First-principles data

When decohesion at a (111) layer of interstitial fluorine atoms in elemental rhodium (Rh) [Fm3̄m, no. 225] (1 F per 4 primitive in-plane unit cells (planar density 4.0 × 10¹⁴ cm⁻²), electrically neutral cell, fracture plane between layers initially 2.19 Å apart) is calculated with r²SCAN (remark: not checked against measurements; r2SCAN probably overstates the clean faces' magnetism), the segregation energy per F atom from the bulk to the relaxed fracture surface (negative for an embrittler) is -5.27 eV, the relative shift of the relaxed separation work from the pure-crystal value is -74.3 % and the Griffith work of fracture after relaxation (both fracture surfaces together) is 1.165 J m⁻².